| crystal | method | remark | result |
|---|---|---|---|
| amorphous 71ZnO-15.5In2O3-13.5Ga2O3 (mol%) | r²SCAN+rVV10 | a learned potential made the glass; this method failed its lab check; its conductivities tend to be low | AF thermal conductivity at 600 K 0.830 W m⁻¹ K⁻¹ |
| amorphous B45N45H10 at 2.559 g/cm³ | r²SCAN+rVV10 | a learned potential made the glass; this method failed its lab check; its conductivities tend to be low | AF thermal conductivity at 600 K 2.50 W m⁻¹ K⁻¹ |
| amorphous 31.2Y2O3-28.8Ta2O5-40TiO2 (mol%) | r²SCAN+rVV10 | a learned potential made the glass; this method failed its lab check; its conductivities tend to be low | AF thermal conductivity at 600 K 0.974 W m⁻¹ K⁻¹ |
| amorphous 78.8HfO2-17.6SiO2-3.6Al2O3 (mol%) | r²SCAN+rVV10 | a learned potential made the glass; this method failed its lab check; its conductivities tend to be low | AF thermal conductivity at 100 K 0.370 W m⁻¹ K⁻¹; AF thermal conductivity at 150 K 0.508 W m⁻¹ K⁻¹; AF thermal conductivity at 200 K 0.613 W m⁻¹ K⁻¹; AF thermal conductivity at 250 K 0.692 W m⁻¹ K⁻¹; AF thermal conductivity at 400 K 0.823 W m⁻¹ K⁻¹; AF thermal conductivity at 500 K 0.866 W m⁻¹ K⁻¹ |
| amorphous Sb43Ag7Se50 | r²SCAN+rVV10 | a learned potential made the glass; this method failed its lab check; its conductivities tend to be low | AF thermal conductivity at 100 K 0.157 W m⁻¹ K⁻¹; AF thermal conductivity at 150 K 0.167 W m⁻¹ K⁻¹; AF thermal conductivity at 200 K 0.171 W m⁻¹ K⁻¹; AF thermal conductivity at 250 K 0.173 W m⁻¹ K⁻¹; AF thermal conductivity at 400 K 0.175 W m⁻¹ K⁻¹; AF thermal conductivity at 500 K 0.175 W m⁻¹ K⁻¹ |
| amorphous Si31C51H18 (mass density 2.512 g cm⁻³) | r²SCAN+rVV10 | a learned potential made the glass; this method failed its lab check; its conductivities tend to be low | AF thermal conductivity at 600 K 1.30 W m⁻¹ K⁻¹ |
| amorphous Al0.7Hf0.13Si0.09La0.08O1.447N0.109 | r²SCAN+rVV10 | a learned potential made the glass; this method failed its lab check; its conductivities tend to be low | AF thermal conductivity at 600 K 1.26 W m⁻¹ K⁻¹ |
| amorphous Al50Mg40Si10 oxide | r²SCAN+rVV10 | a learned potential made the glass; this method failed its lab check; its conductivities tend to be low | AF thermal conductivity at 100 K 0.591 W m⁻¹ K⁻¹; AF thermal conductivity at 150 K 0.905 W m⁻¹ K⁻¹; AF thermal conductivity at 200 K 1.13 W m⁻¹ K⁻¹; AF thermal conductivity at 250 K 1.29 W m⁻¹ K⁻¹; AF thermal conductivity at 400 K 1.55 W m⁻¹ K⁻¹; AF thermal conductivity at 500 K 1.63 W m⁻¹ K⁻¹ |
| amorphous Si44Ge19Te37 | r²SCAN+rVV10 | a learned potential made the glass; this method failed its lab check; its conductivities tend to be low | AF thermal conductivity at 600 K 0.172 W m⁻¹ K⁻¹ |
| amorphous La59Hf31Pb5Te5 oxide | r²SCAN+rVV10 | a learned potential made the glass; this method failed its lab check; its conductivities tend to be low | AF thermal conductivity at 100 K 0.391 W m⁻¹ K⁻¹; AF thermal conductivity at 150 K 0.515 W m⁻¹ K⁻¹; AF thermal conductivity at 200 K 0.600 W m⁻¹ K⁻¹; AF thermal conductivity at 250 K 0.657 W m⁻¹ K⁻¹; AF thermal conductivity at 400 K 0.741 W m⁻¹ K⁻¹; AF thermal conductivity at 500 K 0.765 W m⁻¹ K⁻¹ |
| amorphous 66SnO2-20SiO2-14MgO (mol%) | r²SCAN+rVV10 | a learned potential made the glass; this method failed its lab check; its conductivities tend to be low | AF thermal conductivity at 600 K 0.826 W m⁻¹ K⁻¹ |
| amorphous 29.5Ga2O3-48.5SnO2-22In2O3 (mol%) | r²SCAN+rVV10 | a learned potential made the glass; this method failed its lab check; its conductivities tend to be low | AF thermal conductivity at 600 K 0.922 W m⁻¹ K⁻¹ |
| amorphous Ta50Ti29Al21 oxide | r²SCAN+rVV10 | a learned potential made the glass; this method failed its lab check; its conductivities tend to be low | AF thermal conductivity at 100 K 0.363 W m⁻¹ K⁻¹; AF thermal conductivity at 150 K 0.511 W m⁻¹ K⁻¹; AF thermal conductivity at 200 K 0.623 W m⁻¹ K⁻¹; AF thermal conductivity at 250 K 0.707 W m⁻¹ K⁻¹; AF thermal conductivity at 400 K 0.852 W m⁻¹ K⁻¹; AF thermal conductivity at 500 K 0.901 W m⁻¹ K⁻¹ |
| amorphous 63ZrO2-29SiO2-8HfO2 (mol%) | r²SCAN+rVV10 | a learned potential made the glass; this method failed its lab check; its conductivities tend to be low | AF thermal conductivity at 600 K 1.03 W m⁻¹ K⁻¹ |
| amorphous As41Ge28Se31 | r²SCAN+rVV10 | a learned potential made the glass; this method failed its lab check; its conductivities tend to be low | AF thermal conductivity at 600 K 0.184 W m⁻¹ K⁻¹ |
| amorphous Zr16.67Si16.67O66.67 | r²SCAN+rVV10 | a learned potential made the glass; this method failed its lab check; its conductivities tend to be low | AF thermal conductivity at 100 K 0.397 W m⁻¹ K⁻¹; AF thermal conductivity at 150 K 0.542 W m⁻¹ K⁻¹; AF thermal conductivity at 200 K 0.643 W m⁻¹ K⁻¹; AF thermal conductivity at 250 K 0.716 W m⁻¹ K⁻¹; AF thermal conductivity at 400 K 0.844 W m⁻¹ K⁻¹; AF thermal conductivity at 500 K 0.889 W m⁻¹ K⁻¹ |
| amorphous Sb43Ge11Se25Te21 | r²SCAN+rVV10 | a learned potential made the glass; this method failed its lab check; its conductivities tend to be low | AF thermal conductivity at 600 K 0.159 W m⁻¹ K⁻¹ |
| amorphous 71SiO2-29BaO (mol%) | r²SCAN+rVV10 | a learned potential made the glass; this method failed its lab check; its conductivities tend to be low | AF thermal conductivity at 100 K 0.328 W m⁻¹ K⁻¹; AF thermal conductivity at 150 K 0.430 W m⁻¹ K⁻¹; AF thermal conductivity at 200 K 0.503 W m⁻¹ K⁻¹; AF thermal conductivity at 250 K 0.557 W m⁻¹ K⁻¹; AF thermal conductivity at 400 K 0.656 W m⁻¹ K⁻¹; AF thermal conductivity at 500 K 0.693 W m⁻¹ K⁻¹ |
| amorphous Al0.36Si0.34Y0.3O1.409N0.174 | r²SCAN+rVV10 | a learned potential made the glass; this method failed its lab check; its conductivities tend to be low | AF thermal conductivity at 600 K 1.03 W m⁻¹ K⁻¹ |
| amorphous Sc0.37Hf0.35Zr0.28O1.507N0.205 | r²SCAN+rVV10 | a learned potential made the glass; this method failed its lab check; its conductivities tend to be low | AF thermal conductivity at 100 K 0.436 W m⁻¹ K⁻¹; AF thermal conductivity at 150 K 0.630 W m⁻¹ K⁻¹; AF thermal conductivity at 200 K 0.771 W m⁻¹ K⁻¹; AF thermal conductivity at 250 K 0.870 W m⁻¹ K⁻¹; AF thermal conductivity at 400 K 1.02 W m⁻¹ K⁻¹; AF thermal conductivity at 500 K 1.07 W m⁻¹ K⁻¹ |
| amorphous 58Ta2O5-42La2O3 (mol%) | r²SCAN+rVV10 | a learned potential made the glass; this method failed its lab check; its conductivities tend to be low | AF thermal conductivity at 100 K 0.376 W m⁻¹ K⁻¹; AF thermal conductivity at 150 K 0.494 W m⁻¹ K⁻¹; AF thermal conductivity at 200 K 0.580 W m⁻¹ K⁻¹; AF thermal conductivity at 250 K 0.641 W m⁻¹ K⁻¹; AF thermal conductivity at 400 K 0.742 W m⁻¹ K⁻¹; AF thermal conductivity at 500 K 0.774 W m⁻¹ K⁻¹ |
| amorphous 29.1Ta2O5-28.3La2O3-42.5HfO2 (mol%) | r²SCAN+rVV10 | a learned potential made the glass; this method failed its lab check; its conductivities tend to be low | AF thermal conductivity at 100 K 0.377 W m⁻¹ K⁻¹; AF thermal conductivity at 150 K 0.504 W m⁻¹ K⁻¹; AF thermal conductivity at 200 K 0.597 W m⁻¹ K⁻¹; AF thermal conductivity at 250 K 0.664 W m⁻¹ K⁻¹; AF thermal conductivity at 400 K 0.770 W m⁻¹ K⁻¹; AF thermal conductivity at 500 K 0.803 W m⁻¹ K⁻¹ |
| amorphous B60C7H33 (mass density 1.481 g cm⁻³) | r²SCAN+rVV10 | a learned potential made the glass; the alloy has partly unmixed; this method failed its lab check; its conductivities tend to be low | AF thermal conductivity at 100 K 0.242 W m⁻¹ K⁻¹; AF thermal conductivity at 150 K 0.353 W m⁻¹ K⁻¹; AF thermal conductivity at 200 K 0.448 W m⁻¹ K⁻¹; AF thermal conductivity at 250 K 0.526 W m⁻¹ K⁻¹; AF thermal conductivity at 400 K 0.677 W m⁻¹ K⁻¹; AF thermal conductivity at 500 K 0.732 W m⁻¹ K⁻¹ |
| amorphous Si0.62Ca0.38O1.138N0.321 | r²SCAN+rVV10 | a learned potential made the glass; this method failed its lab check; its conductivities tend to be low | AF thermal conductivity at 100 K 0.454 W m⁻¹ K⁻¹; AF thermal conductivity at 150 K 0.625 W m⁻¹ K⁻¹; AF thermal conductivity at 200 K 0.738 W m⁻¹ K⁻¹; AF thermal conductivity at 250 K 0.815 W m⁻¹ K⁻¹; AF thermal conductivity at 400 K 0.947 W m⁻¹ K⁻¹; AF thermal conductivity at 500 K 0.992 W m⁻¹ K⁻¹ |